Simulation summary

r2SCAN ΔSCF on r2SCAN+rVV10 geometries gives a Ga atom (in CH3Ga; bonded to C, and to 4 O of the surface) of the adsorbed product of the step O-H* + O-GaMe2* → (O)2GaMe* + CH4 (earlier: GaMe3 binds at O-H and loses Me as CH4) on hydroxylated β-Ga2O3(010) at a terminal OH coverage of 5.8 nm⁻² and a bridging OH coverage of 5.8 nm⁻² (adsorption density 0.73 nm⁻²) (remark: its lab check passed, but had no case like this; its calibration, in a metal, may not carry over; the product may have lower forms) a Ga 2p3/2 binding energy (referenced to the vacuum level of the adsorbate-free surface, calibrated to one measured line) of 1122.15 eV.
HSE06 ΔSCF on r2SCAN+rVV10 geometries gives a surface Ga atom (bonded to 3 N, and to Cl of the adsorbate; 0.1 Å below the adsorbate-free surface's top heavy atom) beside reacted AlCl3 (split into AlCl2 (on Ga and N) and Cl (on Ga)) on bare GaN(10-10) (coverage 1.01 per nm²) (remark: its lab check passed, but had no case like this; its calibration, in a metal, may not carry over; other products may be lower) a Ga 2p3/2 binding energy (referenced to the vacuum level of the adsorbate-free surface, calibrated to one measured line) of 1122.60 eV.
r2SCAN ΔSCF on r2SCAN+rVV10 geometries predicts that a surface Ga atom (bonded to 5 O; 4.8 Å below the adsorbate-free surface's top heavy atom) beside the adsorbed product of the step O-H* + O-Ta(NMe2)4* → (O)2Ta(NMe2)3* + HNMe2 (earlier: Ta(NMe2)5 binds at O-H and loses NMe2 as HNMe2) on amorphous InGaZnO4 surface with OH at an areal density of 6.9 nm⁻² (adsorption density 0.86 nm⁻²) (remark: its lab check passed, but had no case like this; one small patch, and a learned potential made the glass; the surface is metastable, as it has a lower form; its calibration, in a metal, may not carry over; the product may have lower forms) has a Ga 2p3/2 binding energy (referenced to the vacuum level of the adsorbate-free surface, calibrated to one measured line) of 1121.74 eV.
HSE06 ΔSCF on r2SCAN+rVV10 geometries predicts that a surface Ga atom (bonded to 3 As, and to Cl of the adsorbate; 0.4 Å below the adsorbate-free surface's top heavy atom) beside intact adsorbed AlMe2Cl on bare GaAs(110) (coverage 0.74 per nm²) (remark: its lab check passed, but had no case like this; its calibration, in a metal, may not carry over) has a Ga 2p3/2 binding energy (referenced to the vacuum level of the adsorbate-free surface, calibrated to one measured line) of 1121.98 eV.
r2SCAN ΔSCF on r2SCAN+rVV10 geometries predicts that a Ga atom (in CH3Ga; bonded to C, and to 3 Ta of the surface) of reacted GaMe3 (split into CH3Ga (on Ta) and 2 × CH3 (on Ta)) on clean (110) surface of tantalum (adsorption density 0.81 nm⁻²) (remark: its lab check passed, but had no case like this; its calibration, in a metal, may not carry over; other products may be lower) has a Ga 2p3/2 core-level binding energy relative to EF (calibrated against one experimental peak) of 1115.97 eV.
PBEsol ΔSCF on r2SCAN+rVV10 geometries predicts that a Ga atom (in C2H6GaN; bonded to N, and to 2 O of the surface) of the adsorbed product of the step O-Ga(NMe2)2* + H → O-Ga(NMe2)* + HNMe2 (earlier: Ga(NMe2)3 monomer binds at O-H and loses NMe2 as HNMe2) on (101) face of alpha-cristobalite SiO2 carrying 4.9 hydroxyls per square nanometre as single silanols (adsorption density 0.61 nm⁻²) (remark: its lab check passed, but had no case like this; its calibration, in a metal, may not carry over; the product may have lower forms; about the mean of a spin-split line) has a Ga 2p3/2 binding energy (referenced to the vacuum level of the adsorbate-free surface, calibrated to one measured line) of 1123.18 eV.